DFT results

crystal  space group  method  formation energy per atom [eV atom⁻¹]
Cs2AsNO6  Pmm2, no. 25  PBEsol  -1.21